Simulation summary

ωB97M-V/SMD//B3LYP-D4 predicts that the first transition state in the aqueous cleavage of the Si-P bond of SiH2(OH)-PH2 (a cluster model of phosphorus-doped silicon) by NH2O⁻ (3 further explicit waters, etchant at 1 mol/L, associative path; at this point: Si-O forms) has a Wiberg bond index (WBI) for the Si-P bond to the departing group of 0.92, an IAO atomic charge at the Si centre of 1.01 e, an IAO charge on the leaving P of -0.20 e and a WBI(Si–O, forming) of 0.13.